| compound | space group | method | remark | enthalpy of formation [eV/atom] |
|---|---|---|---|---|
| IrLiO2 | P-3m1 | r2SCAN+D3(BJ)-ATM | - | -1.14 |
| ordered Ta0.5Nb0.5Cr2 | F-43m | HSE | - | 0.64 |
| ordered In0.25Ga0.5Al0.25Sb | C2/m | OFR2 | doubtful: it includes the strain energy of another functional's geometry | 0.05 |
| In2Al3ZnCa3 | P-62m | optB88-vdW | doubtful: it includes the strain energy of another functional's geometry | -0.37 |
| AuAgRhSc | Pmmm | r²SCAN | - | -0.60 |
| Al3NiY3Ge2 | P-62m | PET-OMat-S (machine-learned potential) | - | -0.78 |
| LuSbS | I4/mmm | r²SCAN | - | -1.43 |
| CuCoMn2Y2Ge4 | C222 | r²SCAN | - | -0.58 |
| NiTaSi | P-62m | HSE | doubtful: it includes the strain energy of another functional's geometry | -0.65 |
| ordered Cs0.5Rb1.5AuBi | Pm | MACE-MPA-0+D3(BJ) (machine-learned potential) | - | -0.38 |
| ordered LiIn0.5Ga0.5S2 | I-4 | r2SCAN+D3(BJ)-ATM | - | -1.23 |
| Bi2Ba5O2 | P4/mmm | MACE-MPA-0 (machine-learned potential) | - | -1.67 |